DFT results

LDA gives a (110)-oriented film of SnTi3 (roughly 10 Å in thickness, outermost Sn sites occupied by Si) (remark: doubtful) a net moment of 0.00 μB/atom.